DFT results

compound; case; method; remark; binding energy Eb of the hafnium 4f7/2 level with respect to the vacuum level of the surface without adsorbates (calibrated to one measured line) [eV]
(-111)-oriented monoclinic HfO2 after surface hydroxylation (2.3 × 10¹⁴ terminal and 2.3 × 10¹⁴ bridging OH groups/cm²); "surface Hf atom (bonded to 6 O, and to F of the adsorbate; 1.9 Å below the adsorbate-free surface's top heavy atom) beside intact adsorbed CHF3, θ = 0.76 nm⁻²"; PBEsol ΔSCF on r2SCAN+rVV10 geometries; "its lab check passed, but had no case like this; its calibration, in a metal, may not carry over; less sure for a transition metal in a compound"; 21.21